Simulation summary

Within r²SCAN, Zr₃Si₂₁N₃₂ [No. 174] is found to have a shear modulus G of 119 GPa and an elastic modulus of 300 GPa.

Within r²SCAN, Pd7S2 [P-4m2] (no spin) is found to have a heat of formation of -0.15 eV/atom.

Within DD-RSH-CAM with spin-orbit coupling, Sn₃O₄F₄ [No. 115] is found to have a computed DD-RSH-CAM minimum direct gap minus fundamental gap of 0.39 eV.

A (101) slab of UTaC₂ [No. 62] was studied in r²SCAN, where its surface energy γ equals 2.50 J m-2.